Calculated properties

r2SCAN+rVV10 predicts that TcAgCl6 in Pc has a mass density of 3.78 g/cm^3, an E_coh of 3.07 eV atom⁻¹ and a density of states at the Fermi level of 0.277 per eV per atom.
r2SCAN predicts that FeMn3K4Te8 in C2 has a maximum magnetic moment on an individual atom of 4.08 Bohr magnetons, a saturation magnetic polarisation J_s of 0.15 T, a modulus of the electron spin polarization P(E_F) of 93 % and an energy gain of the FM state over the most stable alternative spin configuration of -21 meV per magnetic atom.
r2SCAN+rVV10 gives LiNbO3-type zinc metastannate a mass density of 6.91 g/cm^3, a decomposition energy (negative if stable) of 23 meV/atom and an E_coh of 4.55 eV atom⁻¹.
r2SCAN+U+rVV10 gives CoLiCl3 in R3c a largest altermagnetic band splitting of 0.16 eV and an energy of the lowest non-altermagnetic order relative to the lowest altermagnetic order of 8.4 meV per magnetic atom.
r2SCAN predicts that Pb3O3H2I2 in C2/m has a mean atomic volume of 24.3 Å³/atom.
r2SCAN predicts that Hg3Lu2Sr2O8 in R-3m has an ion-clamped dielectric constant (r²SCAN) of 3.95.
spin-polarised G0W0 from HSE06 gives chromium antimonate in Cmmm (start: HSE06) a separation between the conduction band edge and the lowest unoccupied d level in G₀W₀ starting from HSE06 of 0.08 eV.
HSE06 predicts that ordered K1.5Na0.5SO4 in P-3m1 has a computed smallest valence-to-conduction band separation at the same k-point of 7.38 eV, a mass density of 2.64 g/cm^3 and a decomposition energy (negative if stable) of -2 meV/atom. In experiments on K1.5Na0.5SO4 (P-3m1), the density is 2.71 g/cm³ (glaserite).